CoFe2 (Fd-3m, cubic); HSE06 (remark: doubtful); min. optical phonon freq. at Γ (imag. as negative): -160.7 1/cm
InRuBa2O6 (Fm-3m, cubic), +0.5% equibiaxial strain in (111); r2SCAN (remark: not the ground state); min. optical phonon freq. at Γ (imag. as negative): 65.26 1/cm
Pt2Ta (Immm, orthorhombic); LDA; min. optical phonon freq. at Γ (imag. as negative): 110.8 1/cm
InCd2AgS4 (I-42m, tetragonal); LDA; min. optical phonon freq. at Γ (imag. as negative): 42.57 1/cm
GeC2N4 (Pn-3m, cubic), keeping the SiC2N4 lattice; PBEsol; min. optical phonon freq. at Γ (imag. as negative): -281.4 1/cm
Sc2MgSeSTe2 (P1, triclinic); r2SCAN; min. optical phonon freq. at Γ (imag. as negative): 48.23 1/cm; relative permittivity εr (electronic contribution, averaged over directions): 5.390; zero-frequency electronic refractive index (directional average): 2.322
Cu3AsS4 (P-43m, cubic), under 0.5 GPa; r2SCAN (remark: doubtful); min. optical phonon freq. at Γ (imag. as negative): 79.19 1/cm
AgSrSi (P63/mmc, hexagonal); WC; min. optical phonon freq. at Γ (imag. as negative): 73.27 1/cm
NiPtCo2 (I4/mmm, tetragonal), -3% equibiaxial strain in (100); r2SCAN; min. optical phonon freq. at Γ (imag. as negative): 157.4 1/cm
In4PdNi (P4/mmm, tetragonal); r2SCAN; min. optical phonon freq. at Γ (imag. as negative): 80.34 1/cm
SnGeSeTe (P21/m), +2% uniaxial strain along [010], other dimensions held; r2SCAN+rVV10; min. optical phonon freq. at Γ (imag. as negative): 27.54 1/cm
Pt2Si (I4/mmm), +1% uniaxial strain along [001]; MACE-MPA-0 (machine-learned potential); min. optical phonon freq. at Γ (imag. as negative): 143.3 1/cm
chromium disulfide (Pa-3, cubic); r2SCAN; min. optical phonon freq. at Γ (imag. as negative): 152.0 1/cm
plumbous oxide (P63/mmc, hexagonal); PBEsol; min. optical phonon freq. at Γ (imag. as negative): -182.5 1/cm
Hg4Zn2Se5Te (P3m1, trigonal), +2% equibiaxial strain in (10-10); PBEsol; min. optical phonon freq. at Γ (imag. as negative): 17.50 1/cm
GaSnAgF6 (P3, trigonal); r2SCAN; min. optical phonon freq. at Γ (imag. as negative): 72.26 1/cm; relative permittivity εr (electronic contribution, averaged over directions): 2.980; zero-frequency electronic refractive index (directional average): 1.726; optical anisotropy Δn (ne − no): -0.089
BaPdGa (P4/nmm); PBEsol; min. optical phonon freq. at Γ (imag. as negative): 11.71 1/cm
ordered Zr0.5Ti0.25Hf0.25N (I4/mmm, tetragonal); SevenNet-0 (machine-learned potential); min. optical phonon freq. at Γ (imag. as negative): 83.64 1/cm
NiZr2La (P4/mmm, tetragonal); PBEsol; min. optical phonon freq. at Γ (imag. as negative): 58.61 1/cm
delafossite CuGaO2 (R-3m), +1% biaxial strain in the (10-10) plane; HSE06; min. optical phonon freq. at Γ (imag. as negative): 128.9 1/cm
Si3C2 (Cm, monoclinic), +0.8% equibiaxial strain in (001); r2SCAN; min. optical phonon freq. at Γ (imag. as negative): 166.7 1/cm
ordered Ga0.5Al0.5As0.5Sb0.5 (R3m, rhombohedral); PET-OMat-S (machine-learned potential); min. optical phonon freq. at Γ (imag. as negative): 52.63 1/cm
Pd2Fe2Cr (I4/mmm, tetragonal), under 4.5 GPa; PET-OMat-S (machine-learned potential); min. optical phonon freq. at Γ (imag. as negative): 94.85 1/cm
epsilon-SnCu3 (Pmmn, orthorhombic), strained +3% in shear between [010] and [100]; PBEsol; min. optical phonon freq. at Γ (imag. as negative): 90.86 1/cm
In5GaP5As (P3m1), +2% biaxial strain in the (11-20) plane; PET-OMat-S (machine-learned potential); min. optical phonon freq. at Γ (imag. as negative): 33.23 1/cm
HSF (P212121, orthorhombic); optB88-vdW (remark: doubtful: it relaxed to a cell whose proportions differ from the given one's by over 8%); min. optical phonon freq. at Γ (imag. as negative): 47.84 1/cm
Mg3Te2Se (Immm); PBEsol; min. optical phonon freq. at Γ (imag. as negative): 67.31 1/cm
SnIn2ZnN4 (I-4, tetragonal), keeping the ZnGa2SnN4 lattice; MACE-MPA-0+D3(BJ) (machine-learned potential); min. optical phonon freq. at Γ (imag. as negative): 89.43 1/cm
Zn4Ag3Co (P4/mmm, tetragonal); PBEsol; min. optical phonon freq. at Γ (imag. as negative): 57.98 1/cm; ρab (phonon-limited, 300 K): 6.637 micro-ohm cm; phonon-limited electrical resistivity ρc at 300 K: 6.416 micro-ohm cm; electron-phonon interaction constant lambda: 0.217; electron mean free path (EMFP) at 300 K: 17.47 nm
LaO2 (C2/m); WC; min. optical phonon freq. at Γ (imag. as negative): 102.5 1/cm
ZnAgPd2 (Fm-3m, cubic), under 16 GPa; PBEsol; min. optical phonon freq. at Γ (imag. as negative): 181.4 1/cm
ordered Sr0.5Ca0.5RhGe (P4mm, tetragonal); PBEsol; min. optical phonon freq. at Γ (imag. as negative): 111.5 1/cm; ρab (phonon-limited, 300 K): 39.16 micro-ohm cm; phonon-limited electrical resistivity ρc at 300 K: 31.49 micro-ohm cm; electron-phonon interaction constant lambda: 0.435; electron mean free path (EMFP) at 300 K: 5.200 nm